Simulation summary

A neutral titanium vacancy in ordered Hf<sub>0.5</sub>Ti<sub>0.5</sub>O<sub>2</sub> (Pc) (24 atoms per supercell) was studied in DFT (PBEsol), where its total magnetic moment per cell equals 4 Bohr magnetons and its maximum atom-resolved spin moment equals 0.680 Bohr magnetons.